Computed values

CsAcHgSe₃ (Cmcm) by r²SCAN+rVV10 -> ΔHf -1.51 eV atom⁻¹
strontium ferromolybdate (C2/m) by r²SCAN+U -> main component Vzz of the EFG tensor at Mo 9.12 ×10²¹ V/m², EFG asymmetry parameter η at the Mo site 0.53, Mo quadrupolar coupling magnitude 4.85 MHz, max. NQR freq. (Mo) 1.39 MHz
C₇H₁₃NO₄ (Pc) by r²SCAN+rVV10 -> volume 7.8 Å³/atom
Sc2HfZn3 (P-3m1) by r2SCAN meta-GGA -> magnitude of ms(Hf) with SOC 0.19 μB
Ti5TaZn4 (P4/mmm) by r2SCAN meta-GGA -> Bader volume averaged over Ti sites 12.1 Å³, Bader volume averaged over Ta sites 22.8 Å³, Bader volume averaged over Zn sites 18.9 Å³
RhIr₂ (I4/mmm) by r2SCAN meta-GGA -> ΔHf -0.02 eV atom⁻¹
ordered RuGe₀.₅Si₀.₅ (P4/mmm) by r2SCAN meta-GGA -> real part ε1 of the complex permittivity for 633 nm light 5.7, ε2 at 633 nm 15
Sr₅La₆Nb₄O₂₄ (C2/c) by r2SCAN meta-GGA -> number of 2p electrons per oxygen atom in filled states 4.9, centroid of the occupied O 2p PDOS (E_VBM = 0) -1.67 eV
Ti₇Bi₂ (P-62m) by r2SCAN meta-GGA -> DOS(EF) (with SOC) 0.75 per eV per atom
K₄Cu₃CdF₁₂ (Im-3m) by HSE06 hybrid DFT -> calculated Eg 2.34 eV
MnCo₃C (Pm-3m) by HSE06 hybrid DFT -> calculated Eg 0.00 eV
ordered LaSe₀.₂₅S₀.₇₅ (Cmmm) by HSE06 hybrid DFT -> calculated Eg 0.00 eV